{"compound": "Ag1 Lu1 S2", "space_group": "I41md", "system": "under an applied pressure of 1.5 GPa", "method": "BLYP+D3", "remark": "doubtful", "cell volume per atom [Å3/atom]": 20}